Simulation summary

DFT (LDA) gives Mg-Hf co-doped wurtzite AlN with 8.33% Mg and 8.33% Hf on the cation sites ((0001) film, +2% biaxial strain, one Al40Mg4Hf4N48 SQS, single-domain) (remark: not checked against measurements) an elastic stiffness constant C11 of 322 GPa, an elastic stiffness constant C12 of 124 GPa, an elastic stiffness constant C13 of 120 GPa, an elastic stiffness constant C33 of 229 GPa and an elastic stiffness constant C44 of 115 GPa.

r2SCAN+rVV10 predicts that Sr-doped ferroelectric HfO2 (Pca21, 6.25% cation substitution, 3.12% of O sites vacant for charge compensation) with dopants filling adjacent (001) cation planes one after another (zero stress, Hf30Sr2O62 supercell, single domain, axis 1 ∥ long axis, axis 3 ∥ P (fluorite reference)) (remark: not checked against measurements) has an elastic stiffness constant C11 of 383 GPa, an elastic stiffness constant C22 of 341 GPa, an elastic stiffness constant C33 of 370 GPa, an elastic stiffness constant C23 of 110 GPa, an elastic stiffness constant C13 of 118 GPa and an elastic stiffness constant C12 of 142 GPa.

r2SCAN+rVV10 gives wz-AlN with O impurities on 6.25% of anion lattice sites, compensated by vacancies on 2.08% of cation lattice sites ((0001) film at -3% biaxial strain, Al47N45O3 cell, single domain) (remark: not checked against measurements) an elastic stiffness constant C11 of 446 GPa, an elastic stiffness constant C12 of 180 GPa, an elastic stiffness constant C13 of 109 GPa, an elastic stiffness constant C33 of 452 GPa and an elastic stiffness constant C44 of 104 GPa.

DFT (r2SCAN) predicts that B-doped wurtzite AlN (16.7% of cations replaced), dopants in full columns along [0001] (Al40B8N48 supercell, cell relaxed to zero stress, no domain walls) (remark: not checked against measurements) has an elastic stiffness constant C11 of 441 GPa, an elastic stiffness constant C12 of 148 GPa, an elastic stiffness constant C13 of 120 GPa, an elastic stiffness constant C33 of 387 GPa and an elastic stiffness constant C44 of 140 GPa.

r2SCAN+rVV10 predicts that wurtzite GaN with La on 8.33% of the cation sites ((0001) film at +3% biaxial strain, one quasi-random Ga44La4N48 cell, single domain) (remark: not checked against measurements) has an elastic stiffness constant C11 of 261 GPa, an elastic stiffness constant C12 of 93 GPa, an elastic stiffness constant C13 of 90 GPa, an elastic stiffness constant C33 of 297 GPa and an elastic stiffness constant C44 of 86 GPa.

DFT (LDA) predicts that ZrO2:Y (Pca2₁, 6.25% cation-site substitution, 1.56% of O sites vacant for charge balance) (coherently strained (111) film, -1% biaxial, disorder represented by one Zr30Y2O63 quasirandom cell, single ferroelectric domain, 1-axis long, 3-axis parallel to the fluorite-referenced polarization) (remark: not checked against measurements) has an elastic stiffness constant C11 of 398 GPa, an elastic stiffness constant C22 of 388 GPa, an elastic stiffness constant C33 of 374 GPa, an elastic stiffness constant C23 of 137 GPa, an elastic stiffness constant C13 of 143 GPa and an elastic stiffness constant C12 of 177 GPa.

DFT (PBEsol) predicts that wurtzite Al0.83Sc0.17N doped with 8.33% Y on the cation sites (σ = 0, monodomain, single SQS configuration, Al36Sc8Y4N48) (remark: not checked against measurements) has an elastic stiffness constant C11 of 293 GPa, an elastic stiffness constant C12 of 146 GPa, an elastic stiffness constant C13 of 125 GPa, an elastic stiffness constant C33 of 226 GPa and an elastic stiffness constant C44 of 92 GPa.

r2SCAN+rVV10 predicts that Hf0.5Zr0.5O2:(Gd,Ta) in the polar Pca2₁ phase, on 3.12% and 3.12% of cation sites respectively (no applied stress, random alloy modelled by one Hf15Zr15GdTaO64 SQS, single-domain, axis convention: 1 the longest axis, 3 parallel to P on the fluorite-referenced branch) (remark: not checked against measurements) has an elastic stiffness constant C11 of 381 GPa, an elastic stiffness constant C22 of 398 GPa, an elastic stiffness constant C33 of 382 GPa, an elastic stiffness constant C23 of 129 GPa, an elastic stiffness constant C13 of 112 GPa and an elastic stiffness constant C12 of 149 GPa.

DFT (r2SCAN) gives wurtzite Al0.67Sc0.33N with La on 16.7% of the cation sites (stress-free, one quasi-random Al24Sc16La8N48 cell, single domain) (remark: not checked against measurements) an elastic stiffness constant C11 of 209 GPa, an elastic stiffness constant C12 of 123 GPa, an elastic stiffness constant C13 of 114 GPa, an elastic stiffness constant C33 of 200 GPa and an elastic stiffness constant C44 of 71 GPa.

DFT (PBEsol) predicts that o-Hf0.5Zr0.5O2 (Pca2₁, polar) (coherently strained (111) film, +3% biaxial, disorder represented by one Hf16Zr16O64 quasirandom cell, single ferroelectric domain, 1-axis long, 3-axis parallel to the fluorite-referenced polarization) (remark: not checked against measurements) has an elastic stiffness constant C11 of 243 GPa, an elastic stiffness constant C22 of 352 GPa, an elastic stiffness constant C33 of 355 GPa, an elastic stiffness constant C23 of 101 GPa, an elastic stiffness constant C13 of 58 GPa and an elastic stiffness constant C12 of 77 GPa.

DFT (LDA) predicts that wz-GaN with Sc on 25% of all cation sites, ordered into alternate cation layers along c (Ga36Sc12N48 supercell, cell relaxed to zero stress, no domain walls) (remark: not checked against measurements) has an elastic stiffness constant C11 of 307 GPa, an elastic stiffness constant C12 of 137 GPa, an elastic stiffness constant C13 of 121 GPa, an elastic stiffness constant C33 of 294 GPa and an elastic stiffness constant C44 of 71 GPa.

DFT (PBEsol) gives polar orthorhombic HfO2 (S.G. 29, Pca21), 3.12% O site vacancies, uncompensated (epitaxial (111) film, +2% in-plane biaxial strain, Hf32O62 supercell, single domain, 1 = long axis, 3 = direction of P with fluorite as reference) (remark: not checked against measurements) an elastic stiffness constant C11 of 323 GPa, an elastic stiffness constant C22 of 365 GPa, an elastic stiffness constant C33 of 350 GPa, an elastic stiffness constant C23 of 111 GPa, an elastic stiffness constant C13 of 89 GPa and an elastic stiffness constant C12 of 117 GPa.

DFT (r2SCAN) predicts that Ca-Ti co-doped wurtzite Al0.75Sc0.25N with 8.33% Ca and 8.33% Ti on the cation sites (σ = 0, monodomain, single SQS configuration, Al28Sc12Ti4Ca4N48) (remark: not checked against measurements) has an elastic stiffness constant C11 of 281 GPa, an elastic stiffness constant C12 of 144 GPa, an elastic stiffness constant C13 of 124 GPa, an elastic stiffness constant C33 of 205 GPa and an elastic stiffness constant C44 of 94 GPa.

r2SCAN+rVV10 predicts that Hf0.5Zr0.5O2:Y (Pca2₁, 6.25% cation-site substitution, 1.56% of O sites vacant for charge balance) (coherently strained (001) film, -2% biaxial, disorder represented by one Hf15Zr15Y2O63 quasirandom cell, single ferroelectric domain, 1-axis long, 3-axis parallel to the fluorite-referenced polarization) (remark: not checked against measurements) has an elastic stiffness constant C11 of 437 GPa, an elastic stiffness constant C22 of 392 GPa, an elastic stiffness constant C33 of 412 GPa, an elastic stiffness constant C23 of 146 GPa, an elastic stiffness constant C13 of 142 GPa and an elastic stiffness constant C12 of 198 GPa.

hybrid DFT (HSE06) gives wurtzite Zn0.67Mg0.33O with Na on 4.17% of the cation sites and compensating vacancies on 2.08% of the O sites (stress-free, one quasi-random Zn30Mg16Na2O47 cell, single domain) (remark: not checked against measurements) an elastic stiffness constant C11 of 191 GPa, an elastic stiffness constant C12 of 105 GPa, an elastic stiffness constant C13 of 91 GPa, an elastic stiffness constant C33 of 173 GPa and an elastic stiffness constant C44 of 44 GPa.

r2SCAN+rVV10 predicts that polar orthorhombic (Pca21) HfO2 with Si on 6.25% of the cation sites, with the dopants filling adjacent cation planes in turn, normal to the polar phase's b axis (stress-free, Hf30Si2O64 cell, single domain, axis 1 the long one and 3 along the polarization as counted from fluorite) (remark: not checked against measurements; linear only in small strains) has an elastic stiffness constant C11 of 322 GPa, an elastic stiffness constant C22 of 380 GPa, an elastic stiffness constant C33 of 408 GPa, an elastic stiffness constant C23 of 137 GPa, an elastic stiffness constant C13 of 102 GPa and an elastic stiffness constant C12 of 135 GPa.